In$_{4}$NP$_{2}$As (Amm2, No. 38), under 8 GPa pressure by PBEsol => volume 21.2 Å³ per atom